Simulation summary

| compound | symmetry | case | functional | remark | result |
|---|---|---|---|---|---|
| D023 Ag$_{3}$Mg(100) surface | - | 8.1 Å slab | DFT (PBEsol) | - | near-Fermi-level density of states (DOS, window half-width ≈ 0.2 eV) 0.291 states/eV per atom |
| Pd$_{2}$LaSbP(100) surface | P4/nmm | 6.7 Å slab | r2SCAN+SOC | doubtful | near-Fermi-level density of states (DOS, window half-width ≈ 0.2 eV) 0.420 states/eV per atom |
| Hf2VN3 | P-3m1 | (10-10) surface, 5.4 Å film | DFT (PBEsol) | doubtful | near-Fermi-level density of states (DOS, window half-width ≈ 0.2 eV) 0.394 states/eV per atom |
| Ba-Pd-Ag compound BaPdAg$_{2}$ | R-3m | - | DFT-LDA | - | near-Fermi-level density of states (DOS, window half-width ≈ 0.2 eV) 0.402 states/eV per atom; mean magnitude of the group velocity on the Fermi surface 6.404 10⁵ m/s |
| V5Mo2 | C2/m | (100) surface, 13.4 Å film | DFT-LDA | - | near-Fermi-level density of states (DOS, window half-width ≈ 0.2 eV) 1.144 states/eV per atom |
| Nb-Ru-Co compound NbRuCo | - | (11-20) surface slab, thickness ≈ 8 Å, Al substituted for the outermost Co | r2SCAN meta-GGA | - | near-Fermi-level density of states (DOS, window half-width ≈ 0.2 eV) 0.662 states/eV per atom |
| Pt-Ag-Cu compound PtAg$_{2}$Cu$_{4}$ | R3m | (11-20) slab, 5.4 Å slab | HISS | - | near-Fermi-level density of states (DOS, window half-width ≈ 0.2 eV) 0.260 states/eV per atom |
| Mg-Ag-Ga compound Mg$_{4}$AgGa$_{5}$ | P4/mmm | - | DFT (PBEsol) | doubtful | near-Fermi-level density of states (DOS, window half-width ≈ 0.2 eV) 0.321 states/eV per atom |
| Ba-Au-Ni-Sn compound BaAuNiSn$_{2}$ | P4/nmm | (100) slab, 4.7 Å slab | DFT-LDA | doubtful | near-Fermi-level density of states (DOS, window half-width ≈ 0.2 eV) 0.517 states/eV per atom |
| Ta-Ni-Al compound TaNi$_{2}$Al$_{3}$ | P4/mmm | (110) slab, 6.1 Å slab | HISS+SOC | - | near-Fermi-level density of states (DOS, window half-width ≈ 0.2 eV) 0.400 states/eV per atom |
| Hf$_{5}$CN$_{4}$(100) surface | C2/m | 18.5 Å slab | DFT (PBEsol) | - | near-Fermi-level density of states (DOS, window half-width ≈ 0.2 eV) 0.285 states/eV per atom |
| Co-Ni-Al compound CoNi$_{2}$Al$_{2}$ | - | (001) surface slab, film thickness ~7 Å, plane indexed on the ordered lattice, Ag replacing the outermost Ni atoms | r2SCAN meta-GGA | - | near-Fermi-level density of states (DOS, window half-width ≈ 0.2 eV) 0.301 states/eV per atom; degree of spin polarisation around E$_{F}$ 33.21 %; maximum site-projected spin moment 0.506 μB |
| Sc3CP | Cmcm | (110) surface, 10.0 Å film | DFT (PBEsol) | - | near-Fermi-level density of states (DOS, window half-width ≈ 0.2 eV) 1.011 states/eV per atom |
| IrCo2Cu2Al5 | C2/m | - | HSE06 hybrid DFT | - | near-Fermi-level density of states (DOS, window half-width ≈ 0.2 eV) 0.333 states/eV per atom |
| Ag-In compound Ag$_{4}$In | R-3m | (10-11) slab, 7.7 Å slab | DFT-LDA | - | near-Fermi-level density of states (DOS, window half-width ≈ 0.2 eV) 0.345 states/eV per atom |
| Pt-Pd-Bi compound Pt$_{4}$Pd$_{4}$Bi | I4/mmm | (100) slab, 8.5 Å slab | DFT (PBEsol) | doubtful: the average over energy may be far from the value at the Fermi level itself, and can even change the other way | near-Fermi-level density of states (DOS, window half-width ≈ 0.2 eV) 1.171 states/eV per atom |